DFT results

Formula  Symmetry  Theory  Result
ZrTiBi  P4/nmm  r²SCAN  Curie–Weiss θ -63 K
KNaTiS3  Cmcm  r²SCAN+rVV10  hole eff. mass (c direction) 0.50 m0; hole effective mass along [010] 3.1 m0; hole effective mass along the a axis 27 m0